When La2AgZn3Ga4 in P-4m2 is calculated with r2SCAN, the electrons per atom (filled shells, Zn 3d) is 9.9, the band centre from the Fermi level (filled shells, Zn 3d) is -7.49 eV, the electrons per atom (filled shells, Ga 4s) is 1.3, the band centre from the Fermi level (filled shells, Ga 4s) is -6.35 eV, the electrons per atom (filled shells, Ga 4p) is 2.6 and the band centre from the Fermi level (filled shells, Ga 4p) is -2.52 eV.